Relaxed structures from a DFT study of interstitial O near the interface of SiO2 on the polar faces of Al0.25Ga0.75N

They can include metastable forms and reference structures, such as a clean host or a free molecule. Learned potentials proposed many of the starting structures, and made any amorphous part.

A periodic cell (Al40Ga118H12N150O147Si66, charge +1, net moment 1 μB), relaxed in HSE06:
533
Lattice="11.0371 11.4701 0 -11.9201 11.4701 0 0.8757 -0.6175 24.9292" pbc="T T T"
N -9.164 8.85 0.443
N -2.97 7.19 0.494
N 2.324 8.839 0.452
N -3.419 18.642 0.489
N 3.333 5.791 0.61
N -6.835 11.079 0.586
N -2.068 4.161 0.669
N 0.174 6.449 0.683
N -6.037 7.944 0.687
N -2.49 15.631 0.689
N -5.654 16.377 0.711
N 5.812 16.353 0.734
N 2.874 17.201 0.719
N -0.256 17.921 0.715
N 1.06 3.418 0.829
N 5.471 8.067 0.825
N -3.671 10.346 0.847
N 7.788 10.361 0.813
N 6.787 13.362 0.843
N -1.157 21.043 0.842
N -1.085 1.153 0.928
N -0.71 9.569 0.853
N -10.021 11.903 0.87
N 1.48 11.897 0.868
N -1.507 12.61 0.92
N -4.672 13.389 0.862
N -7.764 14.188 0.926
N 3.687 14.171 0.924
N 0.615 14.874 0.857
N 4.579 11.08 1.049
Ga -3.441 5.414 1.243
Ga 1.929 7.033 1.246
Ga -1.171 7.717 1.232
Ga -7.366 9.315 1.211
Ga -1.601 19.184 1.235
Ga -0.315 4.706 1.325
Al 5.047 6.203 1.284
Ga -4.242 8.534 1.306
Ga 4.028 9.272 1.345
Al -10.411 10.08 1.279
Al 1.061 10.075 1.281
Ga -8.154 12.339 1.306
Ga -0.744 16.176 1.349
Ga -3.869 16.874 1.256
Ga 1.502 18.516 1.27
Ga -2.459 2.405 1.395
Ga 2.823 4.022 1.363
Ga 7.294 8.542 1.357
Al -1.97 10.869 1.441
Al 9.508 10.877 1.427
Ga -5.109 11.571 1.35
Ga 6.398 11.572 1.397
Ga 3.245 12.397 1.442
Ga -2.879 13.863 1.397
Ga 2.362 15.471 1.425
Al 4.601 17.651 1.37
Al 0.617 1.68 1.456
Al 0.178 13.134 1.459
Ga 5.469 14.64 1.494
Ga -5.991 14.659 1.484
N -3.432 5.461 3.232
N 5.03 6.26 3.212
N 1.983 7.03 3.234
N -1.191 7.73 3.208
N -7.359 9.243 3.213
N -10.364 9.999 3.194
N 1.114 9.999 3.204
N -3.866 16.935 3.237
N -1.63 19.203 3.21
N 0.642 1.667 3.314
N 2.83 4.035 3.309
N -0.299 4.704 3.268
N -4.305 8.501 3.253
N 7.196 8.509 3.29
N 4.097 9.241 3.319
N -2.02 10.81 3.311
N 9.455 10.811 3.298
N -5.133 11.576 3.297
N 6.355 11.574 3.337
N -8.178 12.347 3.275
N 0.202 13.126 3.323
N -2.929 13.886 3.34
N 8.539 13.889 3.336
N -0.734 16.173 3.29
N 4.581 17.701 3.271
N 1.547 18.499 3.253
N 3.278 12.364 3.373
N -5.995 14.699 3.393
N 5.474 14.685 3.405
N 2.382 15.486 3.359
Ga -1.139 1.143 3.921
Ga 1.055 3.463 3.923
Ga -2.074 4.224 3.917
Al -5.145 4.989 3.916
Al 3.285 5.778 3.88
Ga 0.176 6.491 3.867
Ga -2.954 7.234 3.889
Al -6.042 8.004 3.859
Al 5.446 8.006 3.883
Al -9.08 8.776 3.878
Al 2.372 8.766 3.918
Ga -0.69 9.511 3.861
Ga -3.807 10.29 3.913
Ga -6.893 11.038 3.91
Ga -9.954 11.817 3.866
Ga 1.499 11.806 3.917
Ga -1.583 12.608 3.93
Ga -7.786 14.153 3.922
Ga 0.604 14.92 3.95
Ga -2.514 15.689 3.923
Al -5.589 16.472 3.896
Al 2.836 17.239 3.908
Ga -0.259 17.965 3.876
Ga -3.381 18.7 3.908
Ga -1.123 20.986 3.857
Ga 7.688 10.293 3.95
Ga 4.584 11.045 3.959
Ga -4.697 13.361 3.958
Ga 6.782 13.368 3.983
Ga 3.692 14.166 3.987
N 3.248 5.774 5.787
N 0.196 6.461 5.84
N -2.946 7.256 5.841
N -6.053 8.038 5.77
N 5.431 8.036 5.787
N 2.401 8.746 5.832
N -0.698 9.521 5.809
N -9.972 11.824 5.809
N 1.499 11.818 5.849
N -5.588 16.462 5.795
N 5.894 16.453 5.811
N 2.802 17.24 5.81
N -0.244 17.934 5.847
N 1.972 20.223 5.804
N -1.136 20.996 5.805
N 1.01 3.461 5.856
N -2.027 4.225 5.862
N -3.847 10.321 5.869
N 7.636 10.324 5.893
N -6.872 11.022 5.873
N 4.608 11.025 5.911
N -1.592 12.594 5.863
N 9.888 12.596 5.855
N -4.721 13.324 5.892
N 6.758 13.325 5.912
N -7.798 14.137 5.862
N 3.683 14.14 5.913
N 0.565 14.925 5.878
N -2.47 15.695 5.868
N -3.383 18.726 5.854
Ga 2.793 3.975 6.439
Al -0.284 4.706 6.443
Al 1.935 6.985 6.423
Al -7.325 9.267 6.441
Ga -2.04 10.791 6.446
Al 1.497 18.466 6.418
Ga 0.626 21.517 6.445
Ga 0.63 1.639 6.457
Ga -3.389 5.475 6.512
Ga 5.021 6.258 6.499
Ga -1.167 7.751 6.457
Ga -4.295 8.518 6.491
Ga 7.189 8.516 6.506
Al 4.15 9.262 6.455
Ga 1.054 10.039 6.472
Ga 9.448 10.796 6.454
Al -5.147 11.57 6.475
Al 6.335 11.573 6.501
Ga -8.211 12.327 6.463
Ga 3.262 12.326 6.495
Ga 0.178 13.107 6.482
Ga -2.932 13.878 6.452
Ga 8.553 13.881 6.457
Ga -6.016 14.673 6.471
Ga 5.468 14.675 6.504
Ga 2.344 15.449 6.467
Al -0.728 16.178 6.451
Ga -3.834 16.943 6.512
Ga 4.581 17.731 6.497
Ga -1.603 19.226 6.46
N -0.29 4.672 8.328
N 1.934 6.962 8.324
N -0.732 16.145 8.334
N 1.495 18.441 8.321
N 0.656 1.587 8.401
N 2.816 3.928 8.374
N -1.195 7.774 8.404
N -7.291 9.239 8.355
N 4.185 9.237 8.367
N -10.406 10.104 8.41
N 1.068 10.099 8.429
N -2.034 10.772 8.381
N 9.446 10.776 8.387
N -5.155 11.586 8.371
N 6.325 11.586 8.392
N -8.242 12.364 8.418
N 3.234 12.363 8.445
N 0.211 13.057 8.421
N -2.938 13.861 8.37
N 8.542 13.862 8.374
N -6.049 14.708 8.427
N 2.372 15.401 8.397
N -1.637 19.249 8.405
N -3.437 5.45 8.465
N -6.41 6.254 8.49
N 5.066 6.253 8.489
N -4.338 8.487 8.456
N 7.141 8.489 8.467
N 5.431 14.707 8.453
N -3.881 16.921 8.464
Ga 0.121 6.464 8.938
Ga 2.387 8.765 8.91
Al -7.798 14.154 8.925
Al 3.678 14.157 8.945
Ga -0.317 17.94 8.934
Ga 1.949 20.242 8.902
Ga 1.039 3.397 9.027
Ga -2.057 4.172 9.015
Ga 3.284 5.688 9.024
Ga -3.816 10.289 8.994
Ga 7.664 10.29 9.006
Ga -6.913 11.049 9.015
Ga 4.566 11.046 9.03
Al -9.957 11.85 9.035
Ga -1.609 12.577 8.97
Ga 9.877 12.582 8.966
Ga -4.709 13.387 9.012
Ga 6.774 13.388 9.029
Ga 0.594 14.869 9.039
Ga -2.5 15.641 9.011
Ga 2.844 17.165 9.03
Ga -2.96 7.245 9.102
Al -6.05 8.014 9.146
Ga -0.7 9.54 9.079
Al 1.516 11.845 9.052
Al -5.596 16.428 9.131
Al 5.885 16.432 9.14
Ga -3.4 18.715 9.105
Ga -1.134 21.014 9.068
Al 5.428 8.012 9.151
N 2.361 8.689 10.841
N -7.832 14.199 10.759
N 3.644 14.202 10.78
N 1.921 20.167 10.836
N -2.044 4.106 10.925
N 0.158 6.483 10.866
N -3.783 10.293 10.911
N 7.694 10.293 10.925
N -1.621 12.588 10.871
N 9.86 12.59 10.868
N -2.485 15.578 10.92
N -0.282 17.961 10.858
N 0.993 3.308 10.972
N 3.206 5.724 11.005
N -2.942 7.242 11.044
N -6.949 11.023 11.004
N 4.529 11.023 11.021
N -9.925 11.862 10.991
N 1.549 11.857 11
N -4.667 13.387 10.963
N 6.814 13.386 10.977
N 0.552 14.783 10.983
N 2.765 17.202 11.011
N -3.383 18.713 11.047
N -6.134 8.078 11.141
N 5.344 8.078 11.142
N -0.652 9.577 11.078
N -5.608 16.405 11.095
N 5.873 16.407 11.102
N -1.09 21.051 11.066
Al 1.88 6.955 11.159
Al 1.438 18.433 11.16
Ga -0.28 4.668 11.522
Ga -10.302 10.052 11.548
Ga -2.046 10.833 11.536
Ga 9.436 10.833 11.524
Ga -5.127 11.583 11.508
Ga 6.351 11.585 11.528
Ga -8.113 12.475 11.489
Ga 3.356 12.473 11.488
Al -2.898 13.842 11.543
Al 8.583 13.84 11.548
Ga -0.722 16.146 11.516
Al 0.549 1.537 11.552
Ga 2.75 3.892 11.634
Ga 1.176 10.046 11.57
Al 0.105 13.011 11.552
Ga -6.102 14.552 11.562
Ga 5.379 14.556 11.575
Ga -3.316 5.407 11.665
Ga -1.146 7.736 11.739
Ga -4.259 8.544 11.676
Ga 7.218 8.541 11.686
Al -7.535 9.333 11.65
Al 3.94 9.33 11.65
Ga 2.307 15.371 11.65
Ga -3.76 16.874 11.658
Ga -1.584 19.21 11.733
Ga 4.969 6.217 11.801
Ga 4.529 17.689 11.809
O -6.875 13.443 13.014
O 4.629 13.465 13.03
O -8.787 9.68 13.114
O 2.648 9.696 13.108
O 0.222 0.922 13.16
H 2.808 3.782 13.157
O -0.212 12.414 13.164
O -2.606 13.607 13.234
O 8.874 13.591 13.238
H 2.36 15.281 13.175
O -0.119 5.096 13.271
H -0.939 7.832 13.26
O -4.992 11.403 13.279
O 6.482 11.397 13.299
O -0.556 16.612 13.254
H -1.378 19.326 13.252
O -2.802 5.229 13.386
O -3.958 8.922 13.443
O -3.244 16.688 13.376
O 7.504 8.912 13.459
O 4.945 6.064 13.633
O 4.504 17.506 13.64
O -2.406 11.043 13.715
O 9.063 11.027 13.741
Si 9.847 12.529 13.943
Si -1.628 12.55 13.94
Si -3.989 10.414 14.026
Si 7.479 10.403 14.046
Si -1.418 5.196 14.201
Si -1.855 16.686 14.185
Si -6.752 13.717 14.628
Si 4.748 13.728 14.642
O 3.22 7.67 14.691
Si -8.477 9.243 14.697
Si 2.967 9.252 14.687
O 2.817 19.133 14.713
O 5.938 14.846 14.809
O -5.585 14.862 14.771
O -7.094 10.015 14.924
O 4.367 10.009 14.885
Si 4.103 6.333 14.979
Si 3.694 17.795 15.002
O -8.228 14.145 15.133
O 3.276 14.163 15.147
O -1.347 3.965 15.25
O 2.972 5.188 15.231
O -1.4 6.504 15.193
O -1.752 15.464 15.232
O -1.873 18.003 15.166
O 2.562 16.664 15.31
O -0.859 1.421 15.481
O -4.568 10.475 15.548
O -6.339 12.464 15.544
O 5.136 12.459 15.546
O -1.296 12.915 15.476
O 6.886 10.461 15.572
O 1.129 3.204 15.704
O 0.71 14.682 15.727
Si 2.664 3.714 15.819
O -9.608 9.539 15.825
O 1.854 9.556 15.824
Si -6.115 10.901 15.849
Si 5.327 10.893 15.831
O -3.721 5.513 15.936
Si 2.247 15.178 15.866
O -4.212 17.017 15.889
Si -0.432 2.908 16.019
Si -0.859 14.399 16.017
Si -4.833 15.501 16.064
Si 6.677 15.478 16.111
Si -2.536 6.604 16.318
Si -3.021 18.089 16.277
O -6.414 6.524 16.36
O 5.002 6.522 16.359
O 8.577 8.217 16.524
O -2.859 8.196 16.555
O -1.027 21.018 16.635
O -0.592 9.62 16.665
O -3.803 14.442 16.717
O 7.674 14.396 16.794
Si 0.942 9.396 17.171
O -6.011 15.688 17.163
O 5.485 15.678 17.191
Si 0.507 20.813 17.154
Si 9.452 9.313 17.334
O -6.602 10.565 17.346
O 4.773 10.566 17.313
O 2.965 3.758 17.384
Si -2.039 9.343 17.368
O 2.547 15.167 17.436
O -0.872 2.968 17.594
O -2.926 10.676 17.646
O -1.326 14.478 17.578
Si 5.557 5.707 17.682
O 8.65 10.7 17.652
Si 5.148 17.178 17.693
O -2.494 17.608 17.732
O -2.013 6.111 17.771
O 1.092 7.957 17.949
O 0.647 19.367 17.917
Si -2.415 2.896 18.116
Si -2.884 14.382 18.06
O -10.16 10.513 18.235
O 1.391 10.559 18.232
O -4.558 6.21 18.528
O 6.89 6.23 18.506
O 3.94 17.05 18.748
Si 3.087 4.569 18.751
O 4.372 5.561 18.763
Si 2.691 16.015 18.781
O -2.112 20.312 18.849
O 1.803 5.532 18.948
O -1.62 8.879 18.866
Si -6.606 11.02 18.894
Si 4.844 10.999 18.862
Si 7.975 11.449 18.916
O -3.092 13.006 18.853
O 8.432 12.978 18.944
Si -3.518 17.192 18.916
Si -3.046 5.716 18.953
O 6.413 11.309 19.046
Si -3.503 11.459 18.966
O 1.377 16.946 18.969
O -2.888 4.099 19.105
O -7.489 12.375 19.071
O 4.028 12.363 19.147
O -3.37 15.582 19.052
O -5.076 11.365 19.201
Si 1.378 7.051 19.288
Si 0.953 18.475 19.265
O 3.264 3.38 19.819
O 4.401 9.707 19.761
O -7.164 9.779 19.79
Si -10.359 11.037 19.765
Si 1.199 11.088 19.764
O 2.956 14.869 19.883
O 2.061 1.077 20.026
O 1.642 12.62 20.011
O 2.191 19.19 20.01
O 2.612 7.752 20.072
O 11.012 10.892 20.132
Si -8.394 13.282 20.077
Si -1.557 9.82 20.19
Si 9.879 9.756 20.177
O -0.332 10.864 20.185
Si 3.126 13.289 20.155
O -2.564 6.442 20.308
O 0.098 6.876 20.282
O 8.427 10.58 20.317
O -2.862 10.747 20.274
O -3.011 17.898 20.278
O -0.342 18.334 20.254
Si -8.295 9.066 20.708
Si 3.237 9.087 20.719
O -9.551 10.093 20.791
O 2.089 10.214 20.792
Si -1.73 18.524 21.043
Si -1.294 7.107 21.062
O -1.448 8.698 21.326
O -1.909 20.127 21.316
O -7.587 13.332 21.472
O 5.583 11.344 21.623
O 3.851 13.252 21.598
Ga 6.862 10.144 21.831
O 6.457 8.375 21.871
O -6.117 11.212 22.089
O -7.867 8.668 22.229
O 3.668 8.761 22.268
Si 4.929 12.49 22.535
O -1.36 6.466 22.582
Si -6.664 12.628 22.574
O -1.791 17.887 22.554
Si 6.221 7.346 23.064
O 5.401 4.194 23.18
O 4.771 6.625 23.212
O 1.623 7.3 23.232
O -5.323 8.646 23.167
O 4.93 15.623 23.25
O 0.021 4.269 23.277
O 2.805 4.744 23.271
O 7.714 10.666 23.326
O 6.044 13.341 23.34
O -5.466 13.413 23.341
O -0.398 15.76 23.298
O 2.348 16.188 23.343
O -4.49 17.712 23.269
O 1.113 18.799 23.266
O -1.261 1.906 23.374
O -2.693 4.065 23.357
O -4.043 6.276 23.403
O -1.619 13.393 23.384
O -3.092 15.575 23.395
O 1.568 0.883 23.501
Ga -5.426 10.386 23.523
O 1.254 12.354 23.515
O 4.283 18.068 23.528
O 8.791 8.28 23.567
O -2.717 8.361 23.583
Si 2.717 8.398 23.563
O -1.101 10.378 23.624
O 10.325 10.363 23.629
O -3.686 10.927 23.574
Si 2.259 19.864 23.56
Si 4.268 5.14 23.72
Ga 1.226 5.56 23.657
Si -2.499 6.779 23.69
O 1.954 9.833 23.734
O -9.462 9.879 23.691
O 3.915 11.754 23.654
O -7.775 12.136 23.727
Ga 6.595 15.139 23.709
Ga -4.866 15.179 23.698
Ga 0.79 17.051 23.691
Si -2.943 18.159 23.668
Si -1.257 3.457 23.781
Si -5.298 7.244 23.84
Si -1.658 14.933 23.805
Si 3.801 16.544 23.846
Ga -0.171 0.596 23.886
Ga -0.521 12.072 23.868
Si 8.874 9.805 23.989
Si -2.574 9.89 24.007
Si -9.181 11.43 24.044
Si 2.39 11.364 24.03
O 6.253 8.208 24.489
H 1.944 2.765 24.734
H 7.585 12.725 24.75
H 0.114 9.058 24.764
H -3.83 12.727 24.768
H 4.658 13.541 24.838
H -6.782 13.59 24.843
H 1.519 14.238 24.762
H -0.327 20.514 24.752
